{"compound": "C4H6FeO6", "space_group": "No. 19", "method": "r²SCAN+U+rVV10", "average Bader volume of Fe [Å³]": 9.9, "average Bader volume of H [Å³]": 3.9, "average Bader volume of C [Å³]": 6.2, "average Bader volume of O [Å³]": 15.4}
{"compound": "SrPt2AlGe (strontium platinum aluminum germanide)", "space_group": "No. 129", "method": "r2SCAN", "average Bader volume of Sr [Å³]": 17.5, "average Bader volume of Pt [Å³]": 28.1, "average Bader volume of Al [Å³]": 7.8, "average Bader volume of Ge [Å³]": 16.6}
{"compound": "AsCCr3", "space_group": "No. 63", "method": "r2SCAN", "average Bader volume of Cr [Å³]": 10.5, "average Bader volume of C [Å³]": 11.1, "average Bader volume of As [Å³]": 20.4}
{"compound": "TmAlSi (thulium aluminum silicide)", "space_group": "No. 63", "method": "r2SCAN", "average Bader volume of Tm [Å³]": 15.9, "average Bader volume of Al [Å³]": 13.0, "average Bader volume of Si [Å³]": 27.5}
{"compound": "Ca2Pt3AlSi4 (calcium platinum aluminum silicide)", "space_group": "No. 115", "method": "r2SCAN", "average Bader volume of Ca [Å³]": 12.9, "average Bader volume of Pt [Å³]": 26.2, "average Bader volume of Al [Å³]": 7.6, "average Bader volume of Si [Å³]": 15.7}
{"compound": "lanthanum mononitride", "space_group": "No. 59", "method": "r2SCAN", "average Bader volume of La [Å³]": 20.1, "average Bader volume of N [Å³]": 17.3}
{"compound": "C12H34Cl2N4O2P2Pt", "space_group": "No. 2", "method": "r²SCAN+rVV10", "average Bader volume of Cl [Å³]": 33.7}
{"compound": "As2P", "space_group": "No. 8", "method": "r²SCAN+rVV10", "average Bader volume of As [Å³]": 22.9, "average Bader volume of P [Å³]": 23.1}